Simulation summary

Compound	Space group	Method	Remark	Result
tetragonal Cu2S	-	r²SCAN with spin–orbit coupling	The undoped crystal's own electrons and holes change the coefficient by 10 μV/K or more up to 10¹⁹ per cm³ at 900 K, and the second set's often at heavier doping and lower temperature too. Those values, of which some even have their sign reversed, hang on the gap, and on giving electrons and holes the same relaxation time. r2SCAN usually makes a gap too narrow. HSE06 gives these bands a gap of 1.73 eV	intrinsic charge-carrier density (n_i, 600 K) 1.9e+16 cm⁻³; intrinsic charge-carrier density (n_i, 900 K) 6.5e+17 cm⁻³
Ba4AgSb3O12	Im-3m	HSE06 with spin–orbit coupling	-	intrinsic charge-carrier density (n_i, 900 K) 3.4e+16 cm⁻³
Tl2CdSnTe4	I-42m	r²SCAN with spin–orbit coupling	The undoped crystal's own electrons and holes change the coefficient by 10 μV/K or more up to 10¹⁸ per cm³ at 600 K and up to 10¹⁹ at 900 K, and the second set's often at heavier doping and lower temperature too. Those values, of which some even have their sign reversed, hang on the gap, and on giving electrons and holes the same relaxation time. r2SCAN usually makes a gap too narrow. HSE06 gives these bands a gap of 0.68 eV	intrinsic charge-carrier density (n_i, 300 K) 9e+14 cm⁻³; intrinsic charge-carrier density (n_i, 600 K) 3.3e+17 cm⁻³; intrinsic charge-carrier density (n_i, 900 K) 3.5e+18 cm⁻³
Tb2MgGe2	P4/mbm	HSE	-	intrinsic charge-carrier density (n_i, 300 K) 1e+21 cm⁻³; intrinsic charge-carrier density (n_i, 600 K) 1.1e+21 cm⁻³; intrinsic charge-carrier density (n_i, 900 K) 1.1e+21 cm⁻³
Sb3AsTe6	P21/m	HSE06 with spin–orbit coupling	-	intrinsic charge-carrier density (n_i, 300 K) 8.8e+16 cm⁻³; intrinsic charge-carrier density (n_i, 600 K) 4e+18 cm⁻³; intrinsic charge-carrier density (n_i, 900 K) 1.9e+19 cm⁻³
ordered CuIn0.5Al0.5Te2	I-42m	r²SCAN with spin–orbit coupling	The undoped crystal's own electrons and holes change the coefficient by 10 μV/K or more up to 10¹⁸ per cm³ at 600 K and up to 10¹⁹ at 900 K, and the second set's often at heavier doping and lower temperature too. Those values, of which some even have their sign reversed, hang on the gap, and on giving electrons and holes the same relaxation time. r2SCAN usually makes a gap too narrow. HSE06 gives these bands a gap of 1.00 eV	intrinsic charge-carrier density (n_i, 300 K) 5e+14 cm⁻³; intrinsic charge-carrier density (n_i, 600 K) 2.2e+17 cm⁻³; intrinsic charge-carrier density (n_i, 900 K) 2.4e+18 cm⁻³
Na2PtS2	Cmc21	r²SCAN with spin–orbit coupling	The undoped crystal's own electrons and holes change the coefficient by 10 μV/K or more up to 10¹⁸ per cm³ at 900 K, and the second set's often at heavier doping and lower temperature too. Those values hang on the gap, and on giving electrons and holes the same relaxation time. r2SCAN usually makes a gap too narrow. HSE06 gives these bands a gap of 2.26 eV	intrinsic charge-carrier density (n_i, 900 K) 9.3e+16 cm⁻³
Sr2GaGeN	P2_1/m	r²SCAN with spin–orbit coupling	The undoped crystal's own electrons and holes change the coefficient by 10 μV/K or more up to 10¹⁸ per cm³ at 300 K, up to 10¹⁹ at 600 K and up to 10²⁰ at 900 K, and the second set's often at heavier doping and lower temperature too. Those values hang on the gap, and on giving electrons and holes the same relaxation time. r2SCAN usually makes a gap too narrow. HSE06 gives these bands a gap of 0.50 eV	intrinsic charge-carrier density (n_i, 300 K) 3.4e+17 cm⁻³; intrinsic charge-carrier density (n_i, 600 K) 7.7e+18 cm⁻³; intrinsic charge-carrier density (n_i, 900 K) 2.9e+19 cm⁻³
Sn3Se2S2	C2/m	r²SCAN with spin–orbit coupling	The undoped crystal's own electrons and holes change the coefficient by 10 μV/K or more up to 10¹⁸ per cm³ at 600 K and up to 10¹⁹ at 900 K, and the second set's often at heavier doping and lower temperature too. Those values, of which some even have their sign reversed, hang on the gap, and on giving electrons and holes the same relaxation time. r2SCAN usually makes a gap too narrow. HSE06 gives these bands a gap of 0.94 eV	intrinsic charge-carrier density (n_i, 300 K) 1.9e+14 cm⁻³; intrinsic charge-carrier density (n_i, 600 K) 1.8e+17 cm⁻³; intrinsic charge-carrier density (n_i, 900 K) 2.4e+18 cm⁻³
CaYCuSe2S	Cmcm	r²SCAN with spin–orbit coupling	-	intrinsic charge-carrier density (n_i, 600 K) 2.2e+14 cm⁻³; intrinsic charge-carrier density (n_i, 900 K) 3.3e+16 cm⁻³